First-principles data

Formula; Symmetry; System; Functional; Formation energy [eV]
InPt6Ti; P4/mmm; neutral indium monovacancy, 32-atom cell, from the pure elements; MACE-MPA-0 (machine-learned potential); 2.3